Crystal & Symmetry & Case & observed & Theory & Remark & Result \\
\hline
film of C15 NdPt2(110) on cubic ZnS(110) & - & - & - & r²SCAN+rVV10 & - & shortest nearest-neighbour distance across the interface 2.44 Å; interface dipole -0.810 eV \\
film of rock-salt MgO(100) on kesterite Cu2ZnGeTe4(100), fit 2 & - & - & - & r²SCAN+rVV10 & - & separation work 0.196 J m⁻²; shortest nearest-neighbour distance across the interface 3.18 Å; interface dipole -0.0854 eV \\
In0.3125Ga0.6875As0.3125Sb0.6875/Al0.75Ga0.25Sb on GaSb(001) & - & - & - & HSE06 + spin-orbit coupling & - & valence band discontinuity ΔEv (positive if higher in In0.3125Ga0.6875As0.3125Sb0.6875) 0.219 eV; computed band gap Eg of Al0.75Ga0.25Sb 1.35 eV \\
enargite-type Cu3PSe4(010)/tetragonal Rb2HgO2(101) junction & - & - & - & r²SCAN+rVV10 with HSE06 band edges & - & valence band discontinuity ΔEv (positive if higher in Cu3PSe4) -0.200 eV; conduction band discontinuity ΔEc (positive if higher in Cu3PSe4) -2.52 eV \\
V4ZnAl & P4/mmm & partner: MgO(001), face: (0 0 1) & - & r²SCAN+rVV10 & - & interfacial adhesion work with MgO(001) computed using r2SCAN+rVV10 2.78 J m⁻² \\
R32 Ni3Se2(10-11) on P42/mnm SnO2(110) & - & - & - & r²SCAN+rVV10 & this method failed a lab check: work of separation & separation work 0.837 J m⁻² \\
Ti(0001)/MgO(110) interface & - & - & - & r²SCAN+rVV10 with HSE06 band edges & - & Schottky barrier Φn 2.25 eV \\
film of orthorhombic ZrGe2(010) on cubic SrS(100) & - & - & - & r²SCAN+rVV10 & - & shortest nearest-neighbour distance across the interface 2.47 Å; interface dipole 1.61 eV \\
film of hexagonal Zr3Al3C5(0001) on zinc-blende AlSb(111)B & - & - & - & r²SCAN+rVV10 & - & shortest nearest-neighbour distance across the interface 2.26 Å; interface dipole -1.06 eV \\
P42/nmc ZrO2(001) on Pnma CsPbBr3(010) & - & - & - & r²SCAN+rVV10 & - & separation work 0.484 J m⁻²; shortest nearest-neighbour distance across the interface 2.40 Å; interface dipole 0.167 eV \\
Cu on top of ZnSe(110) & - & - & - & DFT-r2SCAN & - & interface energy 1.22 J m⁻² \\
Tb on top of GaAs(100) & - & - & Tb on GaAs: Schottky barrier for electrons = 0.75 eV (film, 1e+16 carriers per cm³, MOCVD-grown GaAs, metal deposited in UHV, I-V) & r²SCAN with HSE06 band edges & this method failed a lab check: a barrier's change between two contacts on one III–V crystal; this method failed a lab check: a barrier's change between two nitrides or other such compounds on Si or Ge; 4f levels left out & Schottky barrier Φn 0.0899 eV; Schottky barrier Φp 1.14 eV \\
Ta3NiB5 & P-62m & - & - & DFT-r2SCAN & - & formation enthalpy -0.7 eV/atom \\
Pmn21 Ag3PSe4(010) on F-43m AlP(111)A & - & - & - & r²SCAN+rVV10 with HSE06 band edges & - & valence band discontinuity ΔEv (positive if higher in Ag3PSe4) 0.0320 eV; conduction band discontinuity ΔEc (positive if higher in Ag3PSe4) -0.905 eV \\
film of cubic CoAl(100) on cubic CaS(100) & - & - & - & r²SCAN+rVV10 & - & shortest nearest-neighbour distance across the interface 2.35 Å; interface dipole 1.49 eV \\
film of Cu3Au-type PaIr3(100) on tetragonal LaCuOS(001) & - & - & - & r²SCAN+rVV10 & this method failed a lab check: work of separation & separation work 3.73 J m⁻² \\
In0.625Ga0.375Sb/AlAs0.125Sb0.875 on In0.25Al0.75Sb(001) & - & - & - & HSE06 + spin-orbit coupling & - & conduction band discontinuity ΔEc (positive if higher in AlAs0.125Sb0.875) 0.595 eV; valence band discontinuity ΔEv (positive if higher in In0.625Ga0.375Sb) 0.474 eV; computed band gap Eg of In0.625Ga0.375Sb 0.177 eV; computed band gap Eg of AlAs0.125Sb0.875 1.25 eV \\
cubic ZrRu(100) on hexagonal GaN(10-10) & - & - & - & r²SCAN+rVV10 with HSE06 band edges & this method failed a lab check: a barrier's change between two metals on one substrate & Schottky barrier Φn 1.14 eV; Schottky barrier Φp 2.06 eV \\
tetragonal Ca4Sb2O(001)/hexagonal MoSe2(0001) junction & - & - & - & r²SCAN+rVV10 with HSE06 band edges & - & valence band discontinuity ΔEv (positive if higher in Ca4Sb2O) 0.832 eV; conduction band discontinuity ΔEc (positive if higher in Ca4Sb2O) 0.795 eV \\
rhombohedral Sb(0001) on tetragonal ZrO2(100), fit 3 & - & - & - & r²SCAN+rVV10 with HSE06 band edges & this method failed a lab check: a barrier's change between two metals on one substrate & Schottky barrier Φn 2.73 eV; Schottky barrier Φp 2.96 eV \\
Fd-3m Ti2C(111) on P63mc AlN(0001)A & - & - & - & r²SCAN+rVV10 & this method failed a lab check: work of separation & separation work 4.94 J m⁻² \\
P63/mmc BN(0001) on P-3m1 SrMg2Bi2(10-11) & - & - & - & r²SCAN+rVV10 & - & separation work 0.297 J m⁻²; shortest nearest-neighbour distance across the interface 2.92 Å; interface dipole -0.731 eV \\
Ag on top of BeTe(001) & - & - & - & r²SCAN with HSE06 band edges & this method failed a lab check: a barrier's change between two contacts on one III–V crystal; this method failed a lab check: a barrier's change between two nitrides or other such compounds on Si or Ge & Schottky barrier Φn 1.95 eV; Schottky barrier Φp 0.455 eV \\
cubic Ge(110)/orthorhombic PbZrO3(001) junction & - & - & - & r²SCAN+rVV10 with HSE06 band edges & - & valence band discontinuity ΔEv (positive if higher in Ge) 2.65 eV; conduction band discontinuity ΔEc (positive if higher in Ge) -0.213 eV \\
film of orthorhombic Ag3Sn(001) on rock-salt MgO(100) & - & - & - & r²SCAN+rVV10 & this method failed a lab check: work of separation & separation work 0.584 J m⁻² \\
film of C15 NdPt2(100) on orthorhombic SrSnO3(101), fit 3 & - & - & - & r²SCAN+rVV10 & this method failed a lab check: work of separation & separation work 3.64 J m⁻² \\
film of fcc Pt(100) on cubic BaZrO3(100) & - & - & - & r²SCAN+rVV10 & this method failed a lab check: work of separation & separation work 1.67 J m⁻² \\
film of hexagonal Pt2B(0001) on cubic Li3Sb(111) & - & - & - & r²SCAN+rVV10 & this method failed a lab check: work of separation & separation work 1.96 J m⁻² \\
I41/a CaZnF4(001) on Fd-3m Si(100) & - & - & - & r²SCAN+rVV10 with HSE06 band edges & - & valence band discontinuity ΔEv (positive if higher in CaZnF4) -5.72 eV; conduction band discontinuity ΔEc (positive if higher in CaZnF4) 0.990 eV \\
Ni4Be2Zn & I4mm & - & - & DFT-PBEsol & - & volumetric mass density 7.81 g/cm^3; formation energy ΔEcp relative to the most competing phases 5 meV atom⁻¹; density of states at the Fermi level 0.40 per eV per atom \\
film of antifluorite Na2O(110) on tetragonal WO3(001) & - & - & - & r²SCAN+rVV10 & - & separation work 0.920 J m⁻²; shortest nearest-neighbour distance across the interface 1.90 Å; interface dipole -2.71 eV \\
Ca4Bi2O9 & R-3c & - & - & DFT-r2SCAN & - & net magnetization 0.0 μB per atom \\